First-principles data

r²SCAN run on potassium zinc phosphide KZn4P3 [R-3m, No. 166] finished: formation energy = -0.41 eV/atom